Simulation summary

oxygen vacancy in TiN(001)/m-HfO2(010)/TiN(001) stack with oxygen content raised by 3.7 atoms per nm², interface 2, m-HfO2 side, 4.7 Å from the electrode's surface plane, site bonded to 3 Hf, 9.4×10¹³ /cm² | LAK (remark: one site in one model; only metastable here; includes a wider rearrangement of the stack; not checked against measurements) | E_f(E_F,electrode) relative to molecular O2: 6.30 eV | scavenging energy of this site's O into the electrode onto an inner N site, the displaced N moving towards or into the interface (negative if favorable): 7.57 eV | scavenging energy for moving this site's O into an existing N vacancy in the electrode (negative = favourable): 2.12 eV | interface segregation energy of O from this site, nearer interface (negative if favourable): 4.03 eV